DFT results

At the DD-RSH-CAM level, oxygen-site boron in cubic scandium sesquioxide (remark: this charge state isn't settled) shows a distance from the B atom to its nearest neighbour, O (charge +2) of 1.38 Å, a displacement of the B atom from the lattice site (charge +2) of 2.14 Å, a distance from the B atom to its nearest neighbour, O (charge 0) of 1.47 Å, a displacement of the B atom from the lattice site (charge 0) of 1.39 Å, a distance from the B atom to its nearest neighbour, O (charge -1) of 1.56 Å and a displacement of the B atom from the lattice site (charge -1) of 1.43 Å.
According to ωB97M(2)//PBE0-D3(BJ), the gas-phase reaction InH2(SH) → InH + H2S (remark: not checked against measurements) has a reaction enthalpy at 298 K of 96.9 kJ/mol.
At the HSE06 level, interstitial H near the interface of Al2O3 on 4H-SiC(0001) (4.8 Å into the 4H-SiC from interface 2, the C face, (000-1), of 4H-SiC against Al2O3, bonded to 1 C + 1 Si at charge +1, bonded to 3 Si at charge -1) (remark: one site in one model) shows a net spin moment (charge state -1) of 0.00 μB, a length of the H atom's shortest bond, to Si (charge state -1) of 1.722 Å and an intrinsic atomic orbital (IAO) charge of the H atom (charge state -1) of -0.29 e.
At the transition-state theory on rev-vdW-DF2//r2SCAN+rVV10 level, the reaction [C6H6N]* + MoCl5 → Cl* + [C6H6N]MoCl4 at a full inhibitor layer of aniline (bound by aniline → C6H6N* + ½ H2; 4.5 per nm²) on bare TiN(100) slab (1.78 nm² supercell, gas pressure 10 Pa) (remark: not checked against measurements; from a constrained structure, not a true saddle; in the adsorbed product the ligand only bridges to the surface; its electronic state is in doubt; other bonds change too; the adsorbed precursor is ionized, so this holds only at about one per cell; the top may be a constrained point on the way into the layer; with estimated vibrations) shows a log10 of the net rate per site in s⁻¹, ignoring competing reactions (250 °C) of -13.3, a log10 of the net rate per site in s⁻¹, ignoring competing reactions (400 °C) of -10.7 and a log10 of the net rate per site in s⁻¹, ignoring competing reactions (550 °C) of -9.1.
At the optB86b-vdW on r2SCAN geometries level, tin diffusion by exchange with a vacancy in ruthenium monoaluminide (RuAl) (#221) (Ru-site substitutional–vacancy pair, vacancy also on the Ru site) (remark: not checked against measurements; may not be converged with the cell's size) shows a solute-vacancy binding energy (positive if they attract) of 0.22 eV.
At the r²SCAN level, elemental rhodium (Rh) (#225) (under uniaxial tension along [110], all other stress components relaxed) shows a stiffness of the softest long-wavelength acoustic wave (at 7.5% tensile strain) of 30.2 GPa.
At the PBEsol on HSE06 geometries level, interstitial oxygen in cubic yttrium sesquioxide (#206) (charge -1, spin 1/2, about C1 symmetry, nucleus: Y with 6 O at 2.24 to 2.32 Å, 3.96 Å from the atom with the most spin) (remark: this charge is never the stable one; the isotropic part lacks core polarization) shows an isotropic ⁸⁹Y hyperfine coupling a of -0.46 MHz and an axial ⁸⁹Y hyperfine coupling b (A∥ = a + 2b) of -0.93 MHz.
According to rev-vdW-DF2, N2H4* dissociation to NH2NH* + H* on NH/Ir(111) with 3.9 NH species/nm² (in-plane cell area 1.03 nm²) (remark: this method missed its lab check on clean surfaces' barriers; the layer has a lower arrangement that the search missed; the search may have missed a lower arrangement of the layer; any barrier to entering the layer is left out) has an energy of the transition state relative to the gas-phase reactant of -0.53 eV.
At the HSE06 level, an arsenic vacancy in zincblende gallium monoarsenide (#216) (charge 0, spin 1/2, about Cs symmetry, nucleus: Ga with 3 As at 2.48 to 2.49 Å, with the most spin) (remark: this charge is never the stable one; the isotropic part lacks core polarization) shows a principal ⁶⁹Ga hyperfine value (smallest in size) of 2025 MHz, a principal ⁶⁹Ga hyperfine value (middle in size) of 2026 MHz and a principal ⁶⁹Ga hyperfine value (largest in size) of 2234 MHz.
At the r2SCAN+rVV10//rev-vdW-DF2 level, *CH3C(C)CC(CH3)CHO → *CH3C(C)CC(CH3)CO + *H over Ru(10-11) (remark: the same calculation in rev-vdW-DF2 missed its lab check) shows an activation barrier from the adsorbed reactant of 0.14 eV.
At the HSE06 level, substitutional F at the O site in a-InGaZnO with In:Ga:Zn = 2:1:2 (site mean, E_F set to the CBM, μ values = ½E(F2) and ½E(O2)) (remark: a learned potential made the glass; not checked against measurements; some sites trap no further electrons; some of its traps are shallow in r2SCAN, and may ionise in a larger cell) shows a formation energy (charge -1) of 0.82 eV.
At the r²SCAN level, the hydrogen interstitial complexed with an oxygen vacancy in anatase titanium(IV) oxide (charge +1, atom: O with 3 Ti at 1.85 to 2.01 Å, 3.8 Å from the defect) (remark: the H fills the vacancy) shows a Bader charge of O (ground state) of -1.15 e and a change in the Bader charge of O (from the perfect crystal) of 0.01 e.
According to LAK, Sc2Ni (Fd-3m) (r2SCAN structure) has a product ρλ of resistivity and mean free path (constant mean free path) of 29.3 ×10⁻¹⁶ Ω m².
At the r²SCAN level, an In atom (neighbours O at 2.02, 2.09, 2.10 and 2.16 Å; nearest metal In at 3.23 Å; 2.33 Å from the defect) at an O vacancy (charge +1; the missing O was bonded to 3 In and 1 Ga; nearest metals In at 2.0 Å, In at 2.3 Å, In at 2.5 Å, Ga at 2.7 Å and Zn at 3.5 Å) in a-InGaZnO4 (low density, 4.75 g/cc) (remark: a learned potential made the glass; this form is never the stable one in HSE06) shows a net s spin on the atom (in its PAW sphere) of 0.018 electrons, a net p spin on the atom (in its PAW sphere) of 0.013 electrons and a net d spin on the atom (in its PAW sphere) of 0.007 electrons.
At the PBEsol on r2SCAN geometries level, one excess Ni atom in hydrogenated a-SiCN at 39 at.% H (charge state q = +3, electron chemical potential at midgap, average over the cells' most stable sites) (remark: not checked against measurements; the glass is a bond-switching model; charge or spin leaves the guest in some cells; the glass settled further in some cells; this method may prefer other sites) shows a solution energy (against bulk Ni) of 6.99 eV and a solution energy (against a free Ni atom) of 1.53 eV.
According to rev-vdW-DF2, the AbBcA BaCcB structure of bilayer α-In2Se3 with octahedral sides in and tetrahedral sides out (ε_xx = ε_yy = -2%, atomic planes listed from the bottom, A/B/C for anions and a/b/c for cations) (remark: not checked against measurements; a layer's own planes slip at some shifts, so it may keep its form only by symmetry; sensitive to the choice of valence shells) has an interlayer spacing between the facing atomic planes of 2.983 Å.
At the r2SCAN + Landauer transport level, Ag at the (114)[1-10] Σ9 STGB of bcc Mo (occupying Mo lattice sites, 4.75 solutes per nm²) (remark: this method missed its lab check on pure metals' clean boundaries; may not be converged) shows a specific resistance added to the clean boundary's of 0.241 fΩ m², a specific resistance of 1.13 fΩ m², a mean electron reflection probability of 58.2 % and a Landauer conductance per area of 0.5140 ×10¹⁵ S/m².
According to ωB97M-V//ωB97X-D3(BJ), dissociative electron attachment to gas-phase C2F5Br yielding C2F5⁻ + Br (parent molecule: bromopentafluoroethane) (remark: not checked against measurements) has a thermochemical threshold energy at 0 K of 0.95 eV.
At the ωB97M-V/C-PCM//B3LYP-D4 level, HBr attack on an In(OH)2(H2O)-OIn(OH)2(H2O) cluster representing In2O3 with In–O bond rupture in aqueous medium (3 additional explicit water molecules, 1 M preassociated etchant, incoming ligand binds to the metal first) (remark: this method missed its lab check; the change with temperature is unreliable; a structure keeps a stray imaginary mode; the metal has fewer neighbors than in many solids, so may react far more easily than its film; the metal may hold too few waters; ωB97M-V's barriers on metals are below measured ones; forms with a further bridge, which can be much lower, were left out) shows a log10 of the Eyring rate per bond in s⁻¹ (80 °C, 1 mol/L of preassociated etchant) of 7.1.
According to r²SCAN, W-doped β-Ga2O3 (C2/m, 4.17% of Ga sites substituted, 1.6×10²¹ cm⁻³) (periodic neutral impurity centers of C_1h symmetry, 6 O in the first coordination shell, pristine r2SCAN lattice vectors, non-SOC calculation) (remark: not checked against measurements; dopant states pin the Fermi level, so the carrier count is an estimate) has a dopant scattering potential for electrons (rms matrix element times cell volume, between states 0.67 Å⁻¹ apart and 1.21 eV from the band edge) of 43 eV Å³.
According to RPBE//rev-vdW-DF2, EtCp/Co(0001) (in-plane cell area 1.33 nm²) (remark: not checked against measurements) has a mean formation energy per adsorbate (0.8 per nm², against CH4(g) and H2(g)) of 7.96 eV, a mean formation energy per adsorbate (1.5 per nm², against CH4(g) and H2(g)) of 8.10 eV, a mean formation energy per adsorbate (2.3 per nm², against CH4(g) and H2(g)) of 8.15 eV, a mean formation energy per adsorbate (3.0 per nm², against CH4(g) and H2(g)) of 8.56 eV and a mean formation energy per adsorbate (3.8 per nm², against CH4(g) and H2(g)) of 8.99 eV.
According to LDA on r2SCAN+rVV10 geometries, a free-standing (001) film of 6 cation layers cut from monoclinic (P21/c) HfO2 (2×1 cell, bare, doped with 2 Y for Hf and 1 O vacancy per 53 Å² cell, dopants in the second cation layer) (remark: the same calculation in r2SCAN+rVV10 missed its lab check; includes a move of the O vacancy to the surface; the doped film is only metastable with the dopants in the middle) has a segregation energy from the film's middle (negative if favorable) of -0.552 eV per Y.
At the LDA on r2SCAN+rVV10 geometries level, a free-standing (101) film of 3 cation layers cut from polar orthorhombic (Pca21) ZrO2 (polar axis c, bare, faces named by its polarization as cut) (remark: not checked against measurements; the film left that phase as it relaxed, and what it became depends on the search) shows an excess energy per surface area (mean of both faces, relative to the crystal) of 1.736 J/m², an energy relative to the bulk monoclinic (P21/c) phase of 1379.2 meV per cation and a vacuum level at the polarization's positive face minus that at its negative face of 0.00 eV.
At the ωB97X-D3(BJ) level, gaseous ZnMe(NSi2H6) (name: (disilylamido)(methyl)zinc) shows a Hirshfeld charge on the Zn atom of 0.56 e, a Hirshfeld charge on the methyl ligand of -0.19 e and a Hirshfeld charge on the disilylamido ligand of -0.36 e.
At the r2SCAN + a Boltzmann size-effect model level, Al1 Zr2 (#140) ((110)-oriented single crystal, current direction [001], completely diffuse boundary scattering at the surfaces) (remark: not checked against measurements; its bulk resistivity comes from a calculation that missed its lab check) shows a square-wire resistivity at 295 K (5 nm wide) of 43.4 μΩ cm, a square-wire resistivity at 295 K (10 nm wide) of 37.4 μΩ cm and a square-wire resistivity at 295 K (20 nm wide) of 34.5 μΩ cm.
According to HSE06 + Boltzmann transport with a constant mean free path, Heusler ScNi2Ga (after r2SCAN structural relaxation) (remark: not checked against measurements) has a transverse orbital magnetoresistance Δρ/ρ (averaged over three axes, with field times mean free path at 100 T nm) of 0.79 %, a transverse orbital magnetoresistance Δρ/ρ (averaged over three axes, with field times mean free path at 1000 T nm) of 24 %, a longitudinal orbital magnetoresistance Δρ/ρ (averaged over three axes, with field times mean free path at 100 T nm) of 0.25 % and a longitudinal orbital magnetoresistance Δρ/ρ (averaged over three axes, with field times mean free path at 1000 T nm) of 7.0 %.
At the r²SCAN level, wurtzite AlN with Ca on 4.17% of the cation sites and Ta on 2.08% of the cation sites (stress-free, one quasi-random Al45Ca2TaN48 cell) shows a longitudinal sound speed along c at open circuit of 10.29 km/s.
At the PW6B95-D3(BJ)//ωB97X-D3(BJ) level, the gas-phase oxidative addition Rh(EtCp) + SiH2Cl2 → Rh(SiH2Cl)(EtCp)Cl (remark: the same calculation in ωB97M-V missed its lab check on transition metals' reaction enthalpies) shows a reaction enthalpy at 298 K of -178.0 kJ/mol.
According to transition-state theory on optB88-vdW//r2SCAN+rVV10, the reaction Ru(tmm)(CO)3 → Ru(tmm)(CO)2* + CO (Ru(tmm)(CO)3 = tricarbonyl(trimethylenemethane)ruthenium) at a full inhibitor layer of pivalic acid (bound by tBuCOOH + OH* → C5H9O2* + H2O; 2.8 per nm²) on non-crystalline SiO2 with 4.1 surface OH groups per square nanometer (1.45 nm² supercell, gas pressure 10 Pa) (remark: not checked against measurements; one patch of a glass that a learned potential made; the slab has a lower form; with estimated vibrations) has a log10 of the net rate per site in s⁻¹, ignoring competing reactions (150 °C) of -21.9, a log10 of the net rate per site in s⁻¹, ignoring competing reactions (250 °C) of -18.0 and a log10 of the net rate per site in s⁻¹, ignoring competing reactions (350 °C) of -15.4.
At the r2SCAN+rVV10 level, wurtzite Ga0.75Sc0.25N with La on 8.33% of the cation sites (stress-free, one quasi-random Ga32Sc12La4N48 cell, single domain) (remark: not checked against measurements) shows a piezoelectric constant e33 of 1.87 C/m², a piezoelectric constant e31 of -0.53 C/m², a piezoelectric constant e15 of -0.39 C/m² and a piezoelectric constant e31,f of a clamped film of -1.46 C/m².
According to r²SCAN, aluminum-site molybdenum in wurtzite aluminium nitride (defect charge +1, spin magnetic moment 2 μ_B) has an on-site force constant of Mo (softest direction) of 15.6 eV/Å², an on-site force constant of Mo (intermediate direction) of 29.5 eV/Å² and an on-site force constant of Mo (stiffest direction) of 29.5 eV/Å².
According to LDA, tetragonal (P42/nmc) HfO2 with Er on 6.25% of the cation sites and compensating vacancies on 1.56% of the O sites (stress-free, one quasi-random Hf30Er2O63 cell) (remark: not checked against measurements) has a mean optical permittivity of 5.17.